Q: What does r2SCAN ΔSCF give for a Ga atom (neighbours O at 1.80, 1.81, 1.85, 2.14 and 2.23 Å; nearest metal Ga at 3.05 Å; 2.61 Å from the defect) at interstitial H (charge +1; as a hydroxyl; nearest metals Ga at 2.3 Å, Ga at 2.6 Å, In at 2.8 Å, In at 3.1 Å and In at 3.1 Å) in a-InGaZnO4 cooled at a rate of 3 × 10¹² K/s (remark: not checked against measurements; a learned potential made the glass; without the cell's charged background, about 0.2 eV higher per unit of positive charge)?
A: The Ga 2p core-level binding energy shift relative to the Ga average in the defect-free film is -0.27 eV.